## SnGe₂O₆ in No. 5, Ag substitutional on Sn (Ag_Sn), 1 in 4
PBEsol results
computed widest gap near the Fermi level: 1.308 eV
computed gap between filled and empty levels: 0.410 eV

## TiRu₂GeO₈ in No. 71
r²SCAN results
remark: doubtful: it includes the strain energy of another functional's geometry
energy of mixing from TiRu3O8 and TiGe3O8 in the Immm structure: 35.90 meV/atom